Calculated properties

Mg2GaPN4 (space group Pmn21) by SevenNet-l3i5 (machine-learned potential) => modulus of rigidity (Hill average) 75.54 GPa, VRH Young's modulus 193.8 GPa, Poisson's ratio from the Hill-averaged bulk and shear moduli 0.283
Ta-Fe compound Ta5Fe (space group P4/mmm) by SevenNet-l3i5 (machine-learned potential) => modulus of rigidity (Hill average) 30.17 GPa, VRH Young's modulus 86.56 GPa, elastic constant C11 265.2 GPa, elastic constant C12 188.2 GPa, elastic constant C13 206.8 GPa, elastic constant C33 250.8 GPa
Si2Se (space group P2_1/m) by r2SCAN+rVV10 => modulus of rigidity (Hill average) 27.00 GPa, VRH Young's modulus 66.10 GPa, Poisson's ratio from the Hill-averaged bulk and shear moduli 0.224
BaRh2GeP (space group I4mm) by PET-OMat-S (machine-learned potential) => modulus of rigidity (Hill average) 38.35 GPa, VRH Young's modulus 98.37 GPa, elastic constant C11 143.2 GPa, elastic constant C12 55.69 GPa, elastic constant C13 46.74 GPa, elastic constant C33 104.1 GPa
Cd2OS (space group I-42d) by DFT (PBEsol) => modulus of rigidity (Hill average) 16.35 GPa, VRH Young's modulus 45.95 GPa, elastic constant C11 91.56 GPa, elastic constant C12 74.82 GPa, elastic constant C13 75.30 GPa, elastic constant C33 90.74 GPa
vanadium aluminum germanide V8AlGe2 (space group C2/m) by MACE-MPA-0 (machine-learned potential) => modulus of rigidity (Hill average) 67.18 GPa, VRH Young's modulus 178.2 GPa, Poisson's ratio from the Hill-averaged bulk and shear moduli 0.326, longitudinal wave speed c_L in a polycrystal 6.373 km/s, S-wave velocity of the polycrystalline material 3.236 km/s, Debye temperature from elastic constants 451.9 K
In5NP2As2 (space group Cm) by DFT (PBEsol) => modulus of rigidity (Hill average) 30.60 GPa, VRH Young's modulus 79.96 GPa, Poisson's ratio from the Hill-averaged bulk and shear moduli 0.307, Vickers hardness predicted by an empirical model 4.620 GPa, longitudinal wave speed c_L in a polycrystal 4.454 km/s, S-wave velocity of the polycrystalline material 2.352 km/s
Sn2Si2CGe3 (space group Cmm2) by GFN1-xTB (tight binding) => modulus of rigidity (Hill average) 30.33 GPa, VRH Young's modulus 81.06 GPa, Poisson's ratio from the Hill-averaged bulk and shear moduli 0.336, Vickers hardness predicted by an empirical model 4.579 GPa
sodium lanthanum lutetium arsenide Na6LaLuAs4 (space group C2/m) by DFT (PBEsol) => modulus of rigidity (Hill average) 26.27 GPa, VRH Young's modulus 64.99 GPa, mixing energy relative to Na3LaAs2 and Na3LuAs2 in the P-3m1 structure 9.606 meV/atom, Poisson's ratio from the Hill-averaged bulk and shear moduli 0.237, longitudinal wave speed c_L in a polycrystal 4.065 km/s, S-wave velocity of the polycrystalline material 2.387 km/s
SrZnO2 (space group Cmcm) by rigid-ion Morse (force field) (remark: doubtful: the cell is unstable against strain in DFT) => modulus of rigidity (Hill average) 30.72 GPa, VRH Young's modulus 83.39 GPa, Poisson's ratio from the Hill-averaged bulk and shear moduli 0.357, longitudinal wave speed c_L in a polycrystal 5.014 km/s, S-wave velocity of the polycrystalline material 2.362 km/s, Debye temperature from elastic constants 328.8 K
Hf4Te3SeH4I4 (space group R3m) by MACE-MPA-0+D3(BJ) (machine-learned potential) => modulus of rigidity (Hill average) 25.23 GPa, VRH Young's modulus 60.82 GPa, elastic constant C11 120.8 GPa, elastic constant C12 33.91 GPa, elastic constant C13 3.28 GPa, elastic constant C33 41.32 GPa
ZrSnGeSiO8 (space group Pm) by MACE-MPA-0 (machine-learned potential) => modulus of rigidity (Hill average) 110.1 GPa, VRH Young's modulus 280.4 GPa, maximum zone-centre vibrational frequency of the computational cell 796.1 cm⁻¹, Poisson's ratio from the Hill-averaged bulk and shear moduli 0.274, longitudinal wave speed c_L in a polycrystal 7.950 km/s, S-wave velocity of the polycrystalline material 4.438 km/s
cesium silver phosphide Cs3Ag3P2 (space group R-3m) by HSE06 hybrid DFT => modulus of rigidity (Hill average) 7.24 GPa, VRH Young's modulus 19.41 GPa, elastic constant C11 30.47 GPa, elastic constant C12 10.31 GPa, elastic constant C13 16.62 GPa, elastic constant C33 39.33 GPa
CdHg3Se3S (space group R3m) by PET-MAD-S 1.6 (machine-learned potential) => modulus of rigidity (Hill average) 13.27 GPa, VRH Young's modulus 36.50 GPa, maximum zone-centre vibrational frequency of the computational cell 241.9 cm⁻¹, mixing energy relative to CdHg3Se4 and CdHg3S4 in the P-43m structure 3.753 meV/atom, Poisson's ratio from the Hill-averaged bulk and shear moduli 0.375, longitudinal wave speed c_L in a polycrystal 3.050 km/s
AlSeCl (space group P3m1) by r2SCAN+D3(BJ) => modulus of rigidity (Hill average) 14.34 GPa, VRH Young's modulus 36.02 GPa, elastic constant C11 80.58 GPa, elastic constant C12 23.62 GPa, elastic constant C13 5.25 GPa, elastic constant C33 28.08 GPa
magnesium zinc silver fluoride MgZn3Ag2F10 (space group Cm) by DFT (PBEsol) => modulus of rigidity (Hill average) 20.41 GPa, VRH Young's modulus 56.06 GPa, maximum zone-centre vibrational frequency of the computational cell 475.1 cm⁻¹, mixing energy relative to Mg2AgF5 and Zn2AgF5 in the Cmcm structure 0.248 meV/atom, Poisson's ratio from the Hill-averaged bulk and shear moduli 0.373, longitudinal wave speed c_L in a polycrystal 4.464 km/s